| Crystal | Space group | System | Method | Density of states N(E) averaged over approximately E_F ± 0.2 eV [states/eV per atom] |
|---|---|---|---|---|
| TiWC₂ | P31m, No. 157 | (101̄0) surface plane, 14.8 Å thick layer | HISS | 0.242 |